First-principles data

TaSiC2 in P3m1 | DFT (LDA) | formation energy from the elements 0.11 eV/atom
MoSiC2 in P-4m2 | revPBE (remark: doubtful: it includes the strain energy of another functional's geometry) | formation energy from the elements 0.39 eV/atom
LaNi2B2C (lanthanum nickel borocarbide) in I4/mmm | TPSS (remark: doubtful: it includes the strain energy of another functional's geometry) | formation energy from the elements -0.47 eV/atom
Cu3Au-type HfRh3 | DFT (LDA) | formation energy from the elements -0.75 eV/atom
B2 CaPd | optB88-vdW | formation energy from the elements -0.76 eV/atom
K2HgO2 in I4/mmm | DFT (LDA) | formation energy from the elements -1.26 eV/atom
Si2CSn in Fmm2 | DFT-PBEsol | formation energy from the elements 0.40 eV/atom
Ni2AgGe in Fm-3m | DFT-PBEsol | formation energy from the elements -0.04 eV/atom
K2PdCl4 in P4/mmm | PET-MAD-S 1.6 (machine-learned potential) | formation energy from the elements -1.64 eV/atom [experiment: formation enthalpy -259 kcal/mol]
Rb3TaO8 in I-42m | DFT-PBEsol | formation energy from the elements -1.52 eV/atom
OsS2 (osmium disulfide) in P42/mnm | DFT-PBE (remark: doubtful: it includes the strain energy of another functional's geometry) | formation energy from the elements -0.19 eV/atom [experiment: OsS2 (Pa-3): formation enthalpy -147 kJ/mol, or -0.509 eV/atom]
RuCoSi2 in P4/mmm | DFT-PBE | formation energy from the elements -0.50 eV/atom
Ti2RuCu in P4mm | PET-OMat-S (machine-learned potential) | formation energy from the elements -0.20 eV/atom
Ti3AlC in Pm-3m | DFT-r2SCAN | formation energy from the elements -0.70 eV/atom
Li3La in Pm-3m | DFT-PBE | formation energy from the elements 0.27 eV/atom
TaNbN2 in P-6m2 | DFT-PBEsol | formation energy from the elements -1.33 eV/atom
NaCl-type cadmium(II) sulfide | MS2 | formation energy from the elements -0.54 eV/atom [experiment: CdS (hexagonal, P63mc): formation enthalpy -0.839 eV/atom]
Hf3NbB8 in P6/mmm | RPBE (remark: doubtful: it includes the strain energy of another functional's geometry) | formation energy from the elements -0.95 eV/atom
AgCuAl2 in P-6m2 | DFT (LDA) | formation energy from the elements -0.11 eV/atom
AlCu in P-6m2 | DFT-PBE | formation energy from the elements -0.14 eV/atom [experiment: AlCu (η2, C2/m): formation enthalpy -39.9 kJ/mol, or -0.207 eV/atom]
LiAsH6 in R-3 | PET-MAD-S 1.6+D3(BJ) (machine-learned potential) | formation energy from the elements 0.31 eV/atom
In2PAs in R-3m | PET-OMat-S (machine-learned potential) | formation energy from the elements -0.01 eV/atom
Heusler ZrCu2Al in Fm-3m | DFT-PBEsol | formation energy from the elements -0.38 eV/atom
Zr3CN in R3m | DFT-PBEsol | formation energy from the elements -1.20 eV/atom